Simulation summary

At the GGA-PBEsol level, Sc₃Pt₂In₃ in P6̄2m, hexagonal shows a phonon-limited resistivity at 300 K of 27 μΩ cm.
According to r²SCANh, Tb2MgTiO6 in P21/c has a static dielectric constant of 22.
According to HSE06, double perovskite Sr₂GdRuO₆ has a calculated band gap of 2.4 eV.
According to r²SCAN+rVV10, from the Fermi surface, HgSn₂As₂ in R3̄m, rhombohedral has a mean plasma frequency of 5.33 eV.
According to r²SCAN+U, Hg₂W₃O₈ in P6₃mc, hexagonal has a shear modulus of 39 GPa and a Young's modulus of 109 GPa.
According to r²SCAN, the Zr₂CO (100) surface in C2/c, monoclinic has a surface energy of 1.8 J/m2.
At the the Bethe-Salpeter equation (on r²SCAN's bands) level, Ca₆TiO₈ in Fm3̄m, cubic shows a binding energy of the lowest singlet exciton by the Bethe-Salpeter equation of 1.528 eV, a height of the lowest singlet exciton above the lowest triplet of 117.8 meV, a best-polarised oscillator strength of the first bright exciton of 1.1 per nm³, a total oscillator strength of the first bright exciton of 1.10 per nm³, a separation of the lowest singlet from the first that isn't dark of 123 meV and a height of the first bright exciton above the lowest singlet of 123 meV.
According to r²SCAN+U, with HSE06's ε∞, ScV₂O₆ in Cm, monoclinic has a static dielectric constant of 78.
At the r²SCAN level, Sc₃PdGa₃ in C2/m, monoclinic shows a width of the hyperbolic range of photon energy of 0.00 eV, a chroma C* of 8, a lightness L* of 75.6, a redness a* of 0.00, a yellowness b* of 8 and a least plasma energy over polarisations of 1.82 eV.
At the r²SCAN level, Ca₅ScO₆ in C2/m, monoclinic shows a shear modulus of 89 GPa and a Young's modulus of 216 GPa.
At the r²SCAN level, Pd₂CuSi₄ in R3̄m, rhombohedral shows a spread of the superconducting gap over the Fermi surface in r2SCAN, with any correction for spin-orbit coupling of 55 %, a London penetration depth without defects in r2SCAN, with any correction for spin-orbit coupling of 43 nm, a coherence length without defects in r2SCAN, with any correction for spin-orbit coupling of 89 nm, a product of λ and the phonons' mean square energy in r2SCAN, with any correction for spin-orbit coupling of 300 meV² and a logarithmic mean energy of the phonons that couple in r2SCAN, with any correction for spin-orbit coupling of 11.7 meV.
According to GGA-PBEsol, Hf₃ZrC₄ in Pm3̄m, cubic has a shear modulus of 186 GPa and a Young's modulus of 445 GPa.
At the r²SCAN, for the best-conducting or the mean polarisation level, Ta₅Sb₄ in I4/m, tetragonal (remark: above a zero of ε1 at 0.40 eV that is too damped to count) shows an energy of the lowest plasmon for the best-conducting or the mean polarisation of 19.36 eV.
At the r²SCAN with the gap of HSE06, with independent particles level, SnGe₄O₉ in C2, monoclinic shows a highest principal refractive index at 532 nm of 1.98.
According to r²SCAN+rVV10, HgZn2S3 in Cmc21 has a shear modulus of 26 GPa and a Young's modulus of 71 GPa.
According to r²SCAN+rVV10, ErAsSe in Pnma has a free path beyond which half of the heat is carried at 300 K by the Boltzmann equation in r2SCAN of 19.3 nm and a share of the heat-carrying phonons' scattering that is by four-phonon collisions at 300 K by the Boltzmann equation in r2SCAN of 8.5 %.